Computed values

Formula  Space group  Case  Functional  Strain normal to the (0001) plane [%]
NiPSe3  R3  +1.5% biaxial strain in the (0001) plane  r²SCAN+rVV10  -0.935
trigonal WMoSeTe3  P3m1, #156  -2.25% biaxial strain in the (0001) plane  rev-vdW-DF2  1.122
hexagonal In3V3N8  P-6, #174  -2.4% biaxial strain in the (0001) plane  GGA-PBE  1.479
trigonal diniobium carbide (Nb2C)  P-3m1, #164  +1% biaxial strain in the (0001) plane  GGA-PBEsol  -0.611
Mg3ZnO4  R3m  +1% biaxial strain in the (0001) plane  GGA-PBE  -0.361
trigonal La2YLuO6  P3m1, #156  -0.75% biaxial strain in the (0001) plane  GGA-PBEsol  0.873